defect of charge +2 consisting of holes self-trapped as a peroxide in amorphous InGaZnO4 obtained by cooling at 3 kelvin per picosecond, charge +2, as a peroxide ion, with O bonded to Zn at 1.95 Å, In at 2.14 Å, and O bonded to Ga at 1.98 Å, In at 2.54 Å by r2SCAN meta-GGA (remark: a learned potential made the glass; the holes would rather be in the valence band) -> O–O bond length 1.488 angstrom, highest harmonic frequency from a partial Hessian of the defect atoms only 863 cm^-1, mean Bader charge on those oxygen atoms -0.70 e